Calculated properties

| Compound | Symmetry | System | Method | Remark | Result |
|---|---|---|---|---|---|
| conversion of adsorbed (CH3)2NNH2 to adsorbed CH3N(CH2)NH2 plus adsorbed hydrogen on Ir(111) covered beforehand by 1.9 hfac per nm² | - | 1.61 nm² cell, hfac: hexafluoroacetylacetonate | rev-vdW-DF2 | - | C-H bond length in the transition state (breaking bond) 1.42 Å; imaginary frequency of the transition state (magnitude, rigid slab) 737 cm^-1; transition-state net Bader charge of the adsorbate 0.47 e; zero-point energy correction to the forward activation energy -0.15 eV |
| the gas-phase ligand exchange Mo(CH2CHCH2)4 + SiH3N(CH3)2 → Mo(CH2CHCH2)3(N(CH3)2) + SiH3CH2CHCH2 | - | - | ωB97X-D3(BJ) | - | Mo–N internuclear separation for the new bond in the first-listed product 2.02 Å; Mayer bond order of the first product's new molybdenum–nitrogen bond 0.93; Hirshfeld atomic charge of molybdenum in product 1 0.54 e; length of the new silicon–carbon bond in the second reaction product 1.88 Å; Mayer's bond order for the new silicon-carbon bond in the second-listed product 1.03; Si Hirshfeld charge (product 2) 0.31 e |
| NbSi2 | P6222 | K dissolved, Δμi ≤ 0 and vacancy E_f ≥ 0 as the only bounds on the rich limits, no limits from other compounds | PBEsol on r²SCAN geometries | the same calculation in r2SCAN missed its lab check | equilibrium activation energy for diffusion by the Si vacancy mechanism, relative to its most stable site (Nb-rich limit) 2.08 eV; activation energy for Si-vacancy-mediated diffusion at equilibrium under Si-rich conditions, referenced to the most stable site 4.50 eV |
| HfSiO4 | I41/amd | interstitial As | r²SCAN with HSE06 band edges | a lower state may be missing; a charge may not be stable; the carriers may be the host's own; a further charge may be stable | lowest stable charge state -5 e |
| α-cristobalite SiO2(101) with a single-silanol density of 4.9 nm⁻² | - | reaction O-W(NtBu)2(NMe2)* + NH3 → O-W(NtBu)(NH2)(NHtBu)(NMe2)* (addition across a double bond; following O-H* + W(NtBu)2(NMe2)2 → O-W(NtBu)2(NMe2)* + HNMe2; the grafted W is bonded to one O of the surface), A_cell = 1.63 nm² | rev-vdW-DF2//r²SCAN+rVV10 | not checked against measurements | reaction energy ΔE (separated reactants → product) 0.25 eV; reaction energy from separated reactants to product at the most stable site found -0.24 eV |
| prereaction complex for gas-phase formation of AlI3 and HF from AlFI2 and HI by protonolysis | - | spin multiplicity 1 | PW6B95-D3(BJ)//ωB97X-D3(BJ) | not checked against measurements | ΔH(298 K) relative to separated reactants -34.5 kJ mol⁻¹ |
| amorphous H12Si108 (a-Si:H, 10 at.% H) | - | reaction Si-H + CH3OH → Si-OCH3 + H2 of one molecule with one Si-H bond, at one 1.5 Å bond picked for a low transition state, with the attacked Si bonded to H at 1.50, Si at 2.35, Si at 2.45 and Si at 2.49 Å, and the leaving H to 1 Si, in the product | r²SCAN+rVV10 | a learned potential made the glass | Si–O distance (attacked atom to the molecule's O) 1.68 Å |
| amorphous Ga-Zn-O with Ga:Zn = 2:1 | - | Zn atom (neighbours O at 1.92, 2.12, 2.23 and 2.32 Å; H at 1.66 Å; nearest metal Ga at 2.90 Å; 1.66 Å from the defect) at interstitial H (charge -1; as H on metal; nearest metals Zn at 1.7 Å, Ga at 1.7 Å, Ga at 3.2 Å, Ga at 3.3 Å and Ga at 3.4 Å) | HSE06 on r²SCAN geometries | such values missed their lab check; a learned potential made the glass; usually not the lowest form at this charge; includes a lasting rearrangement of the glass | ⁶⁷Zn quadrupole coupling constant (C_Q) -23.2 MHz; quadrupolar asymmetry 0.70 |
| (111)-oriented polar orthorhombic HfO2 (space group Pca2_1) between short-circuited (0001)-oriented ruthenium electrodes | - | 6 cation planes thick, hcp Ru strained to fit the film, abrupt single-domain model, polarization counted from cubic fluorite, with 1/2 O added and 1/2 H added for each outermost cation at its top interface, polarized away from the top interface | RPBE on r²SCAN+rVV10 geometries | not checked against measurements | Ez in the film (+z along the out-of-plane polarization) -1.3 MV/cm |
| aqueous conversion of [Bi(C2H3N3)2(H2O)6]³⁺ (square antiprismatic, singlet, ligand bound by 2 ring N, protonated at ring N ×2) to [Bi(C2H3N3)2(H2O)7]³⁺ (tricapped trigonal prismatic, singlet, ligand bound by 2 ring N, protonated at ring N ×2) | - | balanced by liquid water; ligand, in any protonation state: 1,2,4-triazole | ωB97M-V/SMD//B3LYP-D4 with 12 explicit outer waters and a learned potential's vibrations | not checked against measurements; unsure by about 10 kJ/mol | standard Gibbs free energy change at 25 °C 25.0 kJ mol⁻¹ |
| AlN(000-1)-(2×2)-Al_ad, clean surface | - | reaction N2H4(g) → N2H3* + H* (dissociative adsorption; N2H3 goes to the Al adatom and H to the N rest atom) at an adatom and the nearest rest atom (bare Al and bare N), in-plane supercell area 1.00 nm² | transition-state theory on ωB97M-V//r²SCAN+rVV10 | r2SCAN+rVV10 missed its lab check on barriers | log10(k/s⁻¹) from the adsorbed state at 1100 °C 10.4; log10(k/s⁻¹) from the adsorbed state at 1350 °C 10.7; log10(k/s⁻¹) from the adsorbed state at 1600 °C 11.0 |
| fluorinated monoclinic HfO2(-111), with 18.3 F per nm² | - | surface Hf atom (bonded to 4 F and 4 O; 2.2 Å below the adsorbate-free surface's top heavy atom) beside intact adsorbed PH3, coverage 0.76 per nm² | r²SCAN ΔSCF on r²SCAN+rVV10 geometries | its lab check passed, but had no case like this; the surface is metastable, as it has a lower form; its calibration, in a metal, may not carry over; a bond of the surface opens; less sure for a transition metal in a compound | Hf 4f7/2 binding energy (referenced to the vacuum level of the adsorbate-free surface, calibrated to one measured line) 24.81 eV |
| wurtzite GaN | P63mc | Mn_Ga–Be_Ga, charge +1, spin 1, about Cs symmetry, nucleus: Ga with 4 N at 1.92 to 2.04 Å, 3.19 Å from the atom with the most spin, mean of 2 alike | PBEsol on HSE06 geometries | the isotropic part lacks core polarization | A_iso(⁶⁹Ga) 32.9 MHz; ⁶⁹Ga anisotropic hyperfine parameter b (A∥ = a + 2b) 2.97 MHz |
| amorphous In-Ga-Zn oxide (In:Ga:Zn = 1:3:6) | - | O atom (bonded to 1 Ga and 3 Zn; 3.27 Å from the defect) at interstitial H (charge -1; as H on metal; nearest metals Zn at 1.6 Å, Zn at 1.7 Å, Zn at 2.9 Å, Zn at 3.1 Å and Zn at 3.2 Å) | LAK on r²SCAN geometries | such values missed their lab check; a learned potential made the glass; usually not the lowest form at this charge; includes a lasting rearrangement of the glass | C_Q (e²qQ/h) of ¹⁷O -1.73 MHz |
| amorphous In-Ga-O with In:Ga = 2:1 | - | O atom (neighbours In at 2.12 Å (which has 6 O), In at 2.16 Å (5 O), In at 2.20 Å (7 O), In at 2.27 Å (6 O)), no defects, quench #2, broadening = 1 eV, energy calibrated to expt. ZnO peak | r²SCAN with half a core hole | such values missed their lab check; a learned potential made the glass | O K-edge absorption threshold (taken at a cross-section of 0.25 Mb) 531.55 eV; normalized first moment of the O K-edge XAS spectrum over 528–548 eV 538.67 eV; position of the 1st of 3 absorption peaks at the O K edge 533.4 eV; hν at the 2nd of 3 O K-edge absorption maxima 538.2 eV; photon energy at the 3rd of 3 O K-edge absorption maxima 545.2 eV |
| Cu | Fm-3m | cleavage fracture on a (100) plane decorated with P_Cu substitutional defects, 3.92 P atoms/nm² (1 per 4 primitive in-plane cells), charge-neutral supercell, cleavage plane between atomic layers 1.79 Å apart, P in the crystal prior to cleavage | r2SCAN | estimated from the stress that remains | elongation along the sheet normal 0.04 Å |